Computed values

We ran ωB97X-D3(BJ) on the gas-phase Ti(CH3)2I2 + Al(CH3)3 ligand-exchange product complex before dissociation into Ti(CH3)3I and Al(CH3)2I (singlet spin state) and found that its Al-I internuclear distance for the bond formed in going from reactants to products is 2.62 angstrom and its MBO(Al–I) for the bond formed during the reaction is 0.64.